When a neutral Si monovacancy (site 3 of 3) in VNi2Si3 (space group P-4m2) (relative to the pure elements, supercell of 24 atoms) is calculated with PET-OMat-S (machine-learned potential), the ΔEf is 2.28 eV. When neutral interstitial H in Ba2CuGa3Ge4 (space group P-4m2) (relative to the pure elements, supercell of 30 atoms) is calculated with r²SCAN+SOC (remark: doubtful: it includes the strain energy of another functional's geometry), the ΔEf is 0.17 eV. We ran r²SCAN+D3(BJ)-ATM on a neutral O monovacancy in strontium zinc oxide (SrZnO2) (space group P3_121) (relative to the pure elements, supercell of 36 atoms) and found that its ΔEf is 4.63 eV. When a neutral Pd-on-Sc antisite (next to 8 Pd and 6 Sc) in Sc4IrPd3 (space group P4/mmm) (relative to the pure elements, supercell of 32 atoms) is calculated with r²SCAN+SOC (remark: doubtful: it includes the strain energy of another functional's geometry), the ΔEf is 0.66 eV. When a neutral Zr monovacancy (site 4 of 4) in HfZr4Nb2N7 (space group Cm) (relative to the pure elements, supercell of 42 atoms) is calculated with mBEEF (remark: doubtful: it includes the strain energy of another functional's geometry), the ΔEf is 2.20 eV. When a neutral Sc vacancy in Sc2GeTe (space group R-3m) (28-atom cell, from the pure elements) is calculated with GGA-PBEsol, the ΔEf is 3.96 eV. We ran r²SCAN+rVV10 on a neutral Sr monovacancy (12-fold site) in Ruddlesden-Popper Sr3Mn2O7 (relative to the pure elements, supercell of 48 atoms) (remark: not the ground state; doubtful: it includes the strain energy of another functional's geometry) and found that its ΔEf is 10.20 eV. When a neutral P-on-B antisite (site 3 of 5) in B5N3P2 (space group R3m) (relative to the pure elements, supercell of 40 atoms) is calculated with HSE06 (remark: doubtful: it includes the strain energy of another functional's geometry), the ΔEf is 5.97 eV.